First-principles data

DFT (LDA) gives Al$_4$As$_3$P (Pm$\bar{3}$m) an enthalpy of mixing ΔH$_{mix}$ from the Fm$\bar{3}$m end members AlAs and AlP of 13.83 meV atom⁻¹ and a maximum zone-centre vibrational frequency of the computational cell of 259.7 1/cm.